Cs2Th(AsO4)2 (I41/amd) by r2SCAN -> calculated energy band gap 4.36 eV
Mg3V2O8 (R-3m) by r2SCAN -> formation energy -2.82 eV atom⁻¹
Rb2ScInO4 (P2/m), start: r²SCAN by G0W0@r²SCAN -> G0W0-corrected r2SCAN minimum direct band gap 5.06 eV, lowest direct bandgap relative to the fundamental bandgap (one-shot GW from r2SCAN) 0.15 eV
LuSbO4 (Cmmm) by r²SCAN+rVV10 -> D_calc 7.85 g/cm³, decomposition energy (negative if stable) 72 meV/atom, cohesion energy 5.73 eV atom⁻¹
PdGaCl5 (Pnna) by r2SCAN -> D_calc 3.04 g/cm³, decomposition energy (negative if stable) 49 meV/atom, cohesion energy 2.89 eV atom⁻¹
Au on Ir(111) by PBE -> d-band center -3.72 eV, energy change of the most favourable swap with the second atomic layer 1.48 eV, OH adsorption energy relative to the scaling line 0.16 eV, ORR overpotential η_ORR 0.784 V
SbO(PO4) (C2/c), (110)-oriented surface by r²SCAN+rVV10 -> semilocal ionization energy 11.20 eV, electron affinity (semilocal DFT) 7.43 eV
LiTiO2 (I41/amd), (100) surface by PBE -> surface energy per unit area 0.92 J m-2
Cs2Mg2(SO4)3 (P213) by r2SCAN -> formation energy -2.11 eV atom⁻¹
Ba2ThZrO6 (Fm-3m) by r2SCAN -> atomic volume 16.9 Å3/atom
Al2Si2O5(OH)4 (P1) by r²SCAN+rVV10 -> net spin moment 0.00 Bohr magnetons per atom
ThO (Fm-3m) by r²SCAN+rVV10 -> D_calc 12.67 g/cm³, decomposition energy (negative if stable) 301 meV/atom, cohesion energy 7.49 eV atom⁻¹, density of states at the Fermi level 0.38 per eV per atom